Within r2SCAN on HSE06 geometries, a Rh_Al center in alpha-alumina (charge -3, spin 1/2, about C1 symmetry, nucleus: O with 3 Al at 1.77 to 1.87 Å and 1 Rh at 2.06 Å, 2.06 Å from the atom with the most spin) (remark: this charge is never the stable one; in a test radical the isotropic part was over 25% off the all-electron value) is found to have an isotropic ¹⁷O hyperfine constant A_iso of -4.15 MHz and an axial component of the ¹⁷O hyperfine tensor, (A∥ − A_iso)/2 of -4.66 MHz.
Within DD-PBE0 on HSE06 geometries, a Bi_Hf center in m-hafnium oxide (charge 0, spin 1/2, about C1 symmetry, nucleus: O with 3 Hf at 2.15 to 2.22 Å, 1 Bi at 2.26 Å and 1 O at 2.47 Å, 2.26 Å from the atom with the most spin) (remark: this charge is never the stable one) is found to have an isotropic ¹⁷O hyperfine constant A_iso of -57.1 MHz, an axial component of the ¹⁷O hyperfine tensor, (A∥ − A_iso)/2 of -22.3 MHz, a nuclear quadrupole coupling constant of ¹⁷O of -2.30 MHz and an integrated spin magnetization in the atom's Voronoi volume of 0.134 electrons.
A Vac_Zn-S_O pair in wurtzite zinc oxide (space group No. 186) (charge +1, spin 1/2, about C1 symmetry, nucleus: O with 4 Zn at 1.93 to 2.01 Å, 3.7 Å from the atom with the most spin) was studied in HSE, where its isotropic ¹⁷O hyperfine constant A_iso equals -7.05 MHz, its axial component of the ¹⁷O hyperfine tensor, (A∥ − A_iso)/2 equals -3.55 MHz, its nuclear quadrupole coupling constant of ¹⁷O equals -0.92 MHz, its EFG asymmetry parameter η equals 0.22, its integrated spin magnetization in the atom's Voronoi volume equals 0.021 electrons and its site-projected net spin of s character (PAW sphere) equals 0.001 electrons.
Within PBEsol on HSE06 geometries, a Zr_La-N_O pair in hexagonal lanthanum oxide (space group No. 164) (charge +3, spin 1/2, on the O site with 4 La at a mean 2.39 Å, about C1 symmetry, nucleus: O with 1 Zr at 2.17 Å and 3 La at 2.38 to 2.47 Å, 2.81 Å from the atom with the most spin) is found to have an isotropic ¹⁷O hyperfine constant A_iso of -6.19 MHz, an axial component of the ¹⁷O hyperfine tensor, (A∥ − A_iso)/2 of -4.39 MHz, a nuclear quadrupole coupling constant of ¹⁷O of 0.94 MHz and an integrated spin magnetization in the atom's Voronoi volume of 0.028 electrons.